Simulation summary

| Compound | Symmetry | System | Method | Remark | Result | lab value |
|---|---|---|---|---|---|---|
| Ge2 Ir7 Si2 | P3m1, no. 156 | - | PBEsol | - | heat of formation -0.14 eV per atom | - |
| B1 In2 Pd6 | Fm3̄m, no. 225 | - | PBEsol | - | heat of formation -0.52 eV per atom | - |
| I6 K2 Mg1 Pb1 | Fm3̄m, no. 225 | - | DD-r2SCANH | - | calculated band-gap energy 3.65 eV | - |
| Cr2 Pd1 Te4 | C2/m, no. 12 | keeping the PdTi₂Te₄ lattice | rMS-RPBEl | - | net magnetic moment μ 0.81 μB per atom | - |
| Cd6 Mn1 Ni1 | I4/mmm, no. 139 | at a pressure of 12 GPa | PBEsol | - | net magnetic moment μ 0.00 μB per atom | - |
| Ir2 Ni6 Pd1 Ru3 | Pmm2, no. 25 | - | GAM | - | DOS near EF (about ±0.4 eV) 1.667 states/eV per atom | - |
| Ba1 F1 Sb1 Te2 | P2₁/c, no. 14 | - | SevenNet-l3i5+D3(BJ) (machine-learned potential) | without LO-TO splitting | top zone-centre optical mode 249 cm-1 | - |
| I6 In1 K2 Sc1 | R3, no. 146 | - | HSE06 | - | heat of formation -1.39 eV per atom | - |
| TiAl5TaFe2 | Cm | - | PBEsol | - | heat of formation -0.22 eV per atom | - |
| Ba3Mn2S6 | I4/mmm | spins alternating (100) planes | PBEsol | - | net magnetic moment μ 0.00 μB per atom | - |
| Na4C4P3N | Fmm2 | C2 order | PBEsol | - | energy difference ΔE with respect to the Fmm2 ordered configuration -2.434 meV atom⁻¹ | - |
| Ag1 Sn1 Y1 | P6₃mc, no. 186 | +3.6% (0001) biaxial strain | rSCAN | - | DOS near EF (about ±0.2 eV) 0.158 states/eV per atom | - |
| W2MoSe6 | P-6m2 | - | mTASK | - | calculated minimum direct band gap 1.394 eV | - |
| Ge1 H6 Sr1 | R3̄m, no. 166 | - | SCAN | doubtful: it includes the strain energy of another functional's geometry | heat of formation -0.08 eV per atom | - |
| Ga1 Hf1 N4 Zr2 | P2/m, no. 10 | - | HSE06 | - | calculated band-gap energy 0.00 eV | - |
| Ca1 In1 Sn1 | P6₃/mmc, no. 194 | - | SevenNet-0 (machine-learned potential) | - | lowest zone-center optical phonon frequency (negative if imaginary) -56.30 cm-1 | - |
| Mg2 Se2 Te1 Zn1 | I4̄m2, no. 119 | +1.12% shear deformation between [100] and [001] | PET-MAD-S 1.6 (machine-learned potential) | - | strain energy 0.369 meV atom⁻¹; σ_shear 0.341 GPa | - |
| O1 V3 | I4̄2m, no. 121 | - | PET-OMAD-S (machine-learned potential) | - | elastic tensor component C44 99.61 GPa; ν_VRH 0.392; polycrystalline longitudinal sound velocity 5.800 km s⁻¹; vt (polycrystal) 2.447 km s⁻¹; Debye temperature ΘD from the average sound velocity 369.5 K | - |
| Ti2GeN | P63/mmc | +6.75% shear strain between [0001] and [1-100] | TPSS | - | DOS near EF (about ±0.2 eV) 0.536 states/eV per atom | - |
| C2Cl6Zn | P21/c | at 2 GPa | r2SCAN+D3(BJ) | - | average volume per atom 21.3 Å³/atom | - |
| Ge3 Hf1 Si1 W1 | C2, no. 5 | - | PET-OMat-S (machine-learned potential) | - | shear modulus (VRH average) 88.53 GPa; aggregate Young's modulus Y (VRH) 221.2 GPa; ν_VRH 0.249; polycrystalline longitudinal sound velocity 5.036 km s⁻¹; vt (polycrystal) 2.912 km s⁻¹; Debye temperature ΘD from the average sound velocity 380.9 K | - |
| Pd3Si | Pm-3m | - | SCAN | - | heat of formation -0.44 eV per atom | Pd3Si (Pnma): formation enthalpy -253 kJ/mol (298 K) |
| cubic Sr₂WCdO₆ | - | - | r2SCAN | - | average volume per atom 13.9 Å³/atom | - |
| Al1 Co1 Pt6 | P4/mmm, no. 123 | - | r2SCAN | - | DOS near EF (about ±0.4 eV) 0.726 states/eV per atom; max. atomic spin moment ms 2.373 μB | - |
| Ag1 Cu2 O4 | Imma, no. 74 | - | LDA | - | DOS near EF (about ±0.4 eV) 0.480 states/eV per atom | - |
| Ca1 Co1 Ir1 Si2 | C2, no. 5 | - | MACE-MPA-0 (machine-learned potential) | - | vt (polycrystal) 2.967 km s⁻¹; Debye temperature ΘD from the average sound velocity 389.9 K | - |
| Co1 Pd1 Zn6 | P4/mmm, no. 123 | at a pressure of 20 GPa | r2SCAN | - | DOS near EF (about ±0.2 eV) 0.430 states/eV per atom | - |
| wurtzite cadmium monosulfide | - | -2% (101̄0) biaxial strain | MACE-MPA-0 (machine-learned potential) | - | strain energy 4.362 meV atom⁻¹; average in-plane stress (σxx + σyy)/2 (tensile > 0) -1.289 GPa | - |
| C2 Ge2 Hf1 Si3 | P4̄m2, no. 115 | - | OFR2 | - | heat of formation 0.07 eV per atom | - |
| scheelite strontium tungsten oxide | I4₁/a, no. 88 | -1.2% (110) biaxial strain | PET-OMAD-S (machine-learned potential) | - | strain energy 1.445 meV atom⁻¹; average in-plane stress (σxx + σyy)/2 (tensile > 0) -1.292 GPa | - |
| PtPdTe3Se | P3m1 | - | PBEsol | - | lowest zone-center optical phonon frequency (negative if imaginary) 43.08 cm-1 | - |
| Cr1 In1 | P4/nmm, no. 129 | - | HSE06 | not the ground state; doubtful | heat of formation 0.87 eV per atom | - |